Within r²SCAN+rVV10, a neutral vacant Se site in HgGa4As4Se [R3m, No. 160] (Se-rich conditions) is found to have an E_f of 1.47 eV. A neutral vacant Cu site in LiCu3S3 [R-3, No. 148] (Cu-rich conditions) was studied in r2SCAN, where its E_f equals 1.28 eV. Within r2SCAN, a neutral Nb vacancy in NbNi2Ir [Cmcm] (Nb-rich) is found to have an E_f of 4.00 eV. A neutral vacant Cd site in HgCd2S3 [Cc, No. 9] (Cd-rich conditions) was studied in r²SCAN+rVV10, where its E_f equals 3.61 eV. A neutral vacant Sb site in La3Rh6Sb5 [Pmmn, No. 59] (Sb-rich conditions) was studied in r2SCAN, where its E_f equals 2.96 eV. Within r2SCAN, a neutral vacant O site in Sr3LaAl3TaO12 [Amm2, No. 38] (O-rich conditions) is found to have an E_f of -0.25 eV. Within HSE06, a neutral O vacancy in MgZn2O3 [Imm2] (O-rich) is found to have an E_f of 4.54 eV. A neutral vacant O site in PrPd3O4 [Pm-3n, No. 223] (O-rich conditions) was studied in r2SCAN, where its E_f equals 2.64 eV. Within r²SCAN+U, a neutral vacant O site in Li2NiSn3O8 [R-3m, No. 166] (O-rich conditions) is found to have an E_f of 4.49 eV. A neutral vacant Pd site in cubic Laves phase SrPd2 (Pd-rich conditions) was studied in r2SCAN, where its E_f equals 1.83 eV. A neutral vacant Te site in Ho5InTe4 [I4/m, No. 87] (Te-rich conditions) was studied in r²SCAN+rVV10, where its E_f equals 4.27 eV. A neutral Ho vacancy in HoPt2Si2 [P4/nmm] (Ho-rich) was studied in r2SCAN, where its E_f equals 4.35 eV.